DFT results

Compound; Symmetry; Case; Method; Heat of formation [eV atom⁻¹]
CuTa16Mo7O48; P1; -; r²SCAN+U; -2.73
orthorhombic Bi₂Sr₅Te₂; Cmcm, orthorhombic; -; r²SCAN+rVV10; -1.46
rhombohedral As₂HfSr; R-3m, rhombohedral; -; r²SCAN+rVV10; -1.34
orthorhombic CMn₂SiTh; Cmcm, orthorhombic; -; SCAN; -0.47
orthorhombic AgNb₂O₆; I222, orthorhombic; -; r2SCAN; -2.25
hexagonal AcLi₂Pt₃; P6/mmm, hexagonal; -; r2SCAN; -0.90
rhombohedral AsI₆Sb; R3, rhombohedral; -; r²SCAN+rVV10; -0.28
Ba3Hg(PF6)8; Amm2; -; r2SCAN; -2.98
monoclinic BaO₄Tb₂; P2₁/m, monoclinic; nonmagnetic calculation; r2SCAN; -3.56
rhombohedral As₂SeTe₂; R-3m, rhombohedral; -; optB86b-vdW; -0.06
cubic O₆Sc₃Y; Ia-3, cubic; -; HSEsol; -3.80
cubic Cd₂Ir₂O₇; Fd-3m, cubic; -; r2SCAN; -1.04
monoclinic AsAuBGe₃₀Ni₂₅Pd₅Rh; Pm, monoclinic; -; r2SCAN; -0.25
monoclinic Si₂TaTi; P2₁/m, monoclinic; -; PBEsol; -0.69
cubic FeGaNi; F-43m, cubic; -; r2SCAN; -0.04
rhombohedral Na₅Sb₃Sc₂Se₁₀; R-3m, rhombohedral; nonmagnetic calculation; r²SCAN+rVV10; -1.17